Computed values

With hybrid DFT (HSE06), we obtain for an interstitial N atom in cubic scandium oxide (chemical potentials referenced to the elemental phases) (remark: a lower state may be missing; the guest may have taken a host atom's site; not checked against measurements) a formation energy with Fermi level at valence band top (charge -3) of 14.52 eV.
Calculations on interstitial Co in GaAlSb2 in P-4m2 (an ordered alloy, in the growth that favours it most, with chemical potentials relative to the elements of -0.6 eV for Co) with r²SCAN+rVV10 with HSE06 band edges (remark: a lower state may be missing; not checked against measurements) yield a formation energy with Fermi level at valence band top (charge +1) of 1.70 eV, a formation energy with Fermi level at valence band top (charge 0) of 2.68 eV, a formation energy with Fermi level at valence band top (charge -1) of 4.08 eV, a formation energy with Fermi level at valence band top (charge -2) of 5.38 eV and a formation energy with Fermi level in mid gap of 2.24 eV.
Calculations on an interstitial K atom in ordered Hf₀.₅Zr₀.₅O₂ in P1̄ (ordered alloy, under the most favorable growth conditions for the defect, Δμ_K = -0.03 eV relative to the elemental phase) with r²SCAN with HSE06 band edges (remark: a lower state may be missing; not checked against measurements) yield a formation energy with Fermi level at valence band top (charge +1) of 1.35 eV, a formation energy with Fermi level at valence band top (charge 0) of 6.03 eV and a formation energy with Fermi level in mid gap of 4.04 eV.
With r²SCAN+rVV10 with HSE06 band edges, we obtain for an interstitial P atom in rhombohedral bismuth telluride in R3̄m (under the most favourable growth conditions for the dopant, Δμ_P = 0 eV relative to the elemental phase) (remark: a lower state may be missing; not checked against measurements) a formation energy with Fermi level at valence band top (charge +3) of 0.70 eV, a formation energy with Fermi level at valence band top (charge +2) of 1.32 eV, a formation energy with Fermi level at valence band top (charge +1) of 1.76 eV, a formation energy with Fermi level at valence band top (charge 0) of 2.21 eV, a formation energy with Fermi level at valence band top (charge -1) of 2.64 eV and a formation energy with Fermi level in mid gap of 1.97 eV.
Calculations on an interstitial Cl atom in rhombohedral perovskite lanthanum aluminate (chemical potentials referenced to the elemental phases) with hybrid DFT (HSE06) (remark: a lower state may be missing; not converged with the cell's size; the guest may have taken a host atom's site; not checked against measurements) yield a formation energy with Fermi level at valence band top (charge -1) of 9.89 eV.
Calculations on an interstitial Ar atom in ordered Mg₀.₂₅Zn₀.₇₅Se in P4̄3m (ordered alloy, under the most favorable growth conditions for the defect, Δμ_Ar = 0 eV relative to the elemental phase) with r²SCAN with HSE06 band edges (remark: a lower state may be missing; not checked against measurements) yield a formation energy with Fermi level at valence band top (charge +1) of 2.91 eV, a formation energy with Fermi level at valence band top (charge 0) of 3.45 eV, a formation energy with Fermi level at valence band top (charge -1) of 6.59 eV, a formation energy with Fermi level at valence band top (charge -2) of 9.53 eV and a formation energy with Fermi level in mid gap of 3.45 eV.
With r²SCAN with HSE06 band edges, we obtain for Na replacing Si in zirconium silicate in I4₁/amd (under the most favourable growth conditions for the dopant, Δμ_Na = -2.56 eV and Δμ_Si = -7.11 eV relative to the elemental phases) (remark: not converged with the cell's size; an unsure finite-size correction; not checked against measurements) a formation energy with Fermi level at valence band top (charge -3) of 13.90 eV and a formation energy with Fermi level in mid gap of 4.23 eV.
Calculations on Er replacing Al in ordered In₀.₂₅Al₀.₇₅As in P4̄3m (ordered alloy, under the most favorable growth conditions for the defect, Δμ_Er = -3.52 eV and Δμ_Al = -1.25 eV relative to the elemental phases) with r²SCAN with HSE06 band edges (remark: the defect may not keep this charge in a larger cell; the guest's 4f shell is frozen; not checked against measurements) yield a formation energy with Fermi level at valence band top (charge -1) of 4.28 eV and a formation energy with Fermi level at valence band top (charge -2) of 7.03 eV.
With r²SCAN with HSE06 band edges, we obtain for Sr replacing B in c-boron nitride (under the most favourable growth conditions for the dopant, Δμ_Sr = -1.38 eV and Δμ_B = -1.6 eV relative to the elemental phases) (remark: not converged with the cell's size; not checked against measurements) a formation energy with Fermi level at valence band top (charge -1) of 17.23 eV and a formation energy with Fermi level in mid gap of 14.34 eV.
Calculations on Be on Mg's site in Mg3CdTe4 in P-43m (an ordered alloy, in the growth that favours it most, with chemical potentials relative to the elements of 0 eV for Be and -1.14 eV for Mg) with r²SCAN+rVV10 with HSE06 band edges (remark: not checked against measurements) yield a formation energy with Fermi level at valence band top (charge +2) of 0.58 eV, a formation energy with Fermi level at valence band top (charge 0) of 0.33 eV and a formation energy with Fermi level in mid gap of 0.33 eV.
Calculations on interstitial Ag in MgZn7Se8 in F-43m (an ordered alloy, in the growth that favours it most, with chemical potentials relative to the elements of 0 eV for Ag) with r²SCAN with HSE06 band edges (remark: a lower state may be missing; not checked against measurements) yield a formation energy with Fermi level at valence band top (charge +1) of 0.24 eV and a formation energy with Fermi level in mid gap of 1.48 eV.
With hybrid DFT (HSE06), we obtain for Pt replacing Ga in ordered Ga₀.₇₅Al₀.₂₅P in P4̄3m (ordered alloy, chemical potentials referenced to the elemental phases) (remark: a hybrid suits this metal reservoir poorly; not checked against measurements) a formation energy with Fermi level at valence band top (charge -3) of 6.79 eV.
With r²SCAN+rVV10 with HSE06 band edges, we obtain for Cr replacing Sb in BiSbTe₃ in P2/m (ordered alloy, under the most favorable growth conditions for the defect, Δμ_Cr = -0.96 eV and Δμ_Sb = -0.14 eV relative to the elemental phases) (remark: an unsure finite-size correction; not checked against measurements) a formation energy with Fermi level at valence band top (charge 0) of 0.42 eV, a formation energy with Fermi level at valence band top (charge -1) of 1.00 eV and a formation energy with Fermi level in mid gap of 0.42 eV.
With r²SCAN with HSE06 band edges + a hydrogenic model with r²SCAN's band mass, we obtain for P replacing Sn in inverse spinel zinc orthostannate in P4₁22 (under the most favourable growth conditions for the dopant, Δμ_P = -1.92 eV and Δμ_Sn = 0 eV relative to the elemental phases) (remark: not checked against measurements) a formation energy with Fermi level at valence band top (charge 0) of 2.68 eV.
With r²SCAN+rVV10 with HSE06 band edges, we obtain for In replacing Sb in stibnite antimony trisulfide (4c site, 5 S neighbors, mean distance 2.70 Å, chemical potentials giving the lowest formation energy: Δμ(In) = -1.19 eV, Δμ(Sb) = 0 eV (elemental references)) (remark: not checked against measurements) a formation energy with Fermi level at valence band top (charge 0) of 0.61 eV, a formation energy with Fermi level at valence band top (charge -1) of 2.15 eV, a formation energy with Fermi level at valence band top (charge -2) of 3.52 eV and a formation energy with Fermi level in mid gap of 0.61 eV.
Calculations on Zn on Mg's site in MgAl2O4 spinel in Fd-3m (in the growth that favours it most, with chemical potentials relative to the elements of 0 eV for Zn and -2.5 eV for Mg) with r²SCAN with HSE06 band edges (remark: not checked against measurements) yield a formation energy with Fermi level at valence band top (charge 0) of -0.02 eV and a formation energy with Fermi level in mid gap of -0.02 eV.
Calculations on an interstitial Pt atom in tungsten trioxide in P2₁/c (under the most favourable growth conditions for the dopant, Δμ_Pt = 0 eV relative to the elemental phase) with r²SCAN with HSE06 band edges (remark: a lower state may be missing; not checked against measurements) yield a formation energy with Fermi level at valence band top (charge +4) of -6.54 eV, a formation energy with Fermi level at valence band top (charge +2) of -2.40 eV and a formation energy with Fermi level in mid gap of -0.33 eV.
Calculations on Mg replacing Bi in rhombohedral bismuth selenide (under the most favourable growth conditions for the dopant, Δμ_Mg = -2.88 eV and Δμ_Bi = -0.99 eV relative to the elemental phases) with r²SCAN+rVV10 with HSE06 band edges (remark: not checked against measurements) yield a formation energy with Fermi level at valence band top (charge +1) of 1.15 eV, a formation energy with Fermi level at valence band top (charge -1) of 0.74 eV and a formation energy with Fermi level in mid gap of 0.33 eV.
With r²SCAN with HSE06 band edges, we obtain for Ca replacing Al in luzonite-type Ga₀.₇₅Al₀.₂₅As (ordered alloy, under the most favorable growth conditions for the defect, Δμ_Ca = -2.56 eV and Δμ_Al = -1.21 eV relative to the elemental phases) (remark: not checked against measurements) a formation energy with Fermi level at valence band top (charge -1) of 2.85 eV and a formation energy with Fermi level in mid gap of 2.01 eV.
Calculations on an interstitial Ni atom in rutile magnesium fluoride in P4₂/mnm (under the most favourable growth conditions for the dopant, Δμ_Ni = 0 eV relative to the elemental phase) with r²SCAN with HSE06 band edges (remark: a lower state may be missing; an unsure finite-size correction; not checked against measurements) yield a formation energy with Fermi level at valence band top (charge +3) of -6.33 eV, a formation energy with Fermi level at valence band top (charge +2) of -6.39 eV and a formation energy with Fermi level in mid gap of 3.08 eV.
With r²SCAN+rVV10 with HSE06 band edges + a hydrogenic model with r²SCAN's band mass, we obtain for H replacing Se in rock-salt lead selenide (under the most favourable growth conditions for the dopant, Δμ_H = -0.71 eV and Δμ_Se = -1.33 eV relative to the elemental phases) (remark: not checked against measurements) a formation energy with Fermi level at valence band top (charge 0) of 2.18 eV.
Calculations on interstitial Mo in zinc-blende ZnS in F-43m (in the growth that favours it most, with chemical potentials relative to the elements of 0 eV for Mo) with r²SCAN with HSE06 band edges (remark: a lower state may be missing; an unsure finite-size correction; not checked against measurements) yield a formation energy with Fermi level at valence band top (charge +4) of 1.06 eV and a formation energy with Fermi level at valence band top (charge +3) of 0.20 eV.
With r²SCAN with HSE06 band edges, we obtain for Nb replacing Al in Al₇BN₈ in Cm (ordered alloy, Wyckoff position 4b coordinated by 4 N atoms at 1.90 Å on average, in the growth limit that minimizes the defect formation energy, with Nb and Al chemical potentials of -0.81 and -1.41 eV referenced to the pure elements) (remark: the host itself is unstable; the chemical potentials are unsure; not checked against measurements) a formation energy with Fermi level at valence band top (charge +2) of -3.44 eV, a formation energy with Fermi level at valence band top (charge +1) of -0.49 eV, a formation energy with Fermi level at valence band top (charge 0) of 3.08 eV, a formation energy with Fermi level at valence band top (charge -1) of 7.32 eV, a formation energy with Fermi level at valence band top (charge -2) of 12.01 eV and a formation energy with Fermi level at valence band top (charge -3) of 17.16 eV.
Calculations on K replacing Si in silicon carbodiimide nitride in Aea2 (Δμ_K = -1.52 eV, Δμ_Si = -2.98 eV, relative to the elemental phases) with r²SCAN with HSE06 band edges (remark: the host itself is unstable; the chemical potentials are unsure; not converged with the cell's size; not checked against measurements) yield a formation energy with Fermi level at valence band top (charge +2) of 4.09 eV, a formation energy with Fermi level at valence band top (charge +1) of 4.96 eV, a formation energy with Fermi level at valence band top (charge 0) of 6.84 eV, a formation energy with Fermi level at valence band top (charge -1) of 8.38 eV and a formation energy with Fermi level at valence band top (charge -2) of 10.49 eV.